Calculated properties

- Cs2Au [I4/mmm]: r2SCAN+rVV10 total magnetic moment per atom 0.00 μ_B/atom
- NaAl3(N3)N3 [Pmn21]: HSE06 calculated E_gap 4.05 eV
- LaRhTeO6 [P312], temperature: 300: Boltzmann equation in PET-MAD, on a structure that the potential relaxed and DFT didn't BTE-calculated κ_latt in the direction of easiest heat flow at 300 K (ML interatomic potential) 6.71 W m-1 K-1, Boltzmann-transport lattice thermal conductivity κl along the poorest-conducting direction at 300 K from a machine-learned force field 4.93 W m-1 K-1, κL anisotropy (max/min) at 300 K from the phonon BTE with an ML potential 1.36, average lattice thermal conductivity without isotope scattering at 300 K from the Boltzmann transport equation with a machine-learned interatomic potential 6.14 W m-1 K-1, coherence fraction κC/κL at 300 K (MLIP, BTE) 3.01 %, four-phonon scattering rate normalized to the total rate for heat-carrying phonons at 300 K (BTE with MLP force constants) 4.8 %
- NaAg3In4S8 [R-3m], (11-23) surface: r²SCAN (remark: perhaps lowered by a distortion) surface energy 0.51 J m-2
- Au3InO6 [R-3]: r²SCAN lattice thermal conductivity along the a axis at 300 K from the Boltzmann transport equation with r2SCAN 9.92 W m-1 K-1, κL along b at 300 K (r2SCAN, phonon BTE) 9.92 W m-1 K-1, c-axis κ_lat at 300 K from first-principles Boltzmann transport (r²SCAN) 28.57 W m-1 K-1, thermal-conductivity-weighted median phonon mean free path at 300 K from r2SCAN BTE calculations 66.8 nm, Tr(κL)/3 of the isotopically pure material at 300 K (BTE, r2SCAN functional) 16.15 W m-1 K-1, 4-phonon to total scattering rate ratio for heat-carrying modes (phonon BTE, r2SCAN, 300 K) 9.0 %
- Sr2AlRhO6 [Fm-3m], (110) surface: GGA-PBEsol workfunction 5.55 eV
- Cu2Zn2SiS2Cl2 [I-4m2], (310) surface plane: r²SCAN (remark: perhaps lowered by a distortion) surface energy 0.29 J m-2
- tetragonal tin monophosphide, (110) surface plane: r²SCAN surface energy 0.50 J m-2
- Nb3MnFe4Sb4 [P-43m]: r²SCAN total magnetic moment per atom 0.00 μ_B/atom
- MgBeSi2As4 [I-4]: r²SCAN calculated direct band gap 1.48 eV
- SnAs2 [Pbam], temperature: 300: Boltzmann equation in r2SCAN+rVV10 ⟨Γ/ω⟩ (phonon BTE, r2SCAN, 300 K) 0.57 %, proportion of κL due to wave-like phonon tunnelling at 300 K (Boltzmann equation, r2SCAN) 0.98 %
- MgHgCd2S4 [I-42m]: r²SCAN bulk modulus B0 60 GPa